Formula; Symmetry; Case; Theory; Result
Zn3PbSn2P6; P-4m2, no. 115; -; DFT-PBE; volume 24 Å³ per atom
half-Heusler yttrium palladium bismuthide; F-43m, no. 216; under uniaxial strain of +3% in the [110] direction; DFT-PBE; "energy relative to the unstrained cell 6.444 meV/atom; uniaxial stress, positive in tension 2.894 GPa"